Formula & Space group & Case & Method & Result & lab value \\
\hline
barium iron cobalt oxide Ba₂FeCoO₆ & Fm3̄m & - & DFT-LDA & net magnetic moment μ 0.6 μB per atom & - \\
MgLaScO4 & I4mm & at 2 GPa & DFT (PBEsol) & volumetric change -1.427 % & - \\
tungsten ruthenium silicide WRuSi & P6̄2m & - & DFT (PBEsol) & volume 14 Å3/atom & - \\
B₃FeN₄ & P6̄m2 & - & GFN1-xTB (tight binding) & D(E) averaged from about 0.2 eV below to about 0.2 eV above EF 0.139 states/eV per atom; Hill-averaged shear modulus GH 44.96 GPa; Young's modulus E in the Hill approximation 120.5 GPa; elastic stiffness c11 644.3 GPa; elastic stiffness c12 379.2 GPa; elastic stiffness c13 6.76 GPa & - \\
ordered In₀.₅Ga₀.₅P & P3m1 & at 6 gigapascals & rSCAN & computed band gap Eg 1.2 eV & In0.5Ga0.5P (alloy, F-43m) at ambient pressure: band gap = 1.9 eV (298 K, direct, random alloy (disordered Ga/In)) \\
AlGa3P4 & P-43m & -3% biaxial strain in the (001) plane & PBE+D3(BJ) & volume 20 Å3/atom & - \\
Ti3MoSi2C6 & C2 & - & r2SCAN meta-GGA & D(E) averaged from about 0.4 eV below to about 0.4 eV above EF 0.433 states/eV per atom & - \\
2H-SnS2 & P-3m1 & - & PET-OMAD-S+D3(BJ) (machine-learned potential) & Hill-averaged shear modulus GH 25.97 GPa; Young's modulus E in the Hill approximation 65.15 GPa; energy difference ΔE with respect to the Fd3̄m phase -6.75 meV/atom & - \\